First-principles data

cubic ZnS (F-43m) with Ga on 3.12% of the Zn sites (8.0×10²⁰ cm⁻³), periodic array of neutral dopants, at the undoped r2SCAN lattice, no spin-orbit coupling | TASK on r2SCAN geometries (remark: not checked against measurements) | calculated mean energy of the minority-spin Ga s level in the gap (above the valence band edge): 3.81 eV | calculated bottom of the minority-spin Ga s level in the gap (above the valence band edge): 3.58 eV | calculated top of the minority-spin Ga s level in the gap (above the valence band edge): 3.86 eV | filling of the minority-spin Ga s level in the gap: 0.0 % | share on Ga of the minority-spin Ga s level in the gap: 43 %